## hexagonal ScAs(10-10) slab (space group P63/mmc)
RPBE results
RPBE adsorption energy of N: 0.93 eV

## orthorhombic Sc4GeTe3(201) slab (space group Cmmm)
RPBE results
RPBE adsorption energy of N: -0.48 eV

## La2RuPtAl2 (space group Pmc21), (011) surface
RPBE results
RPBE adsorption energy of N: -0.99 eV

## Co2TiSi (space group Fm-3m), (110) surface, slab: large
RPBE results
RPBE adsorption energy of N: -1.36 eV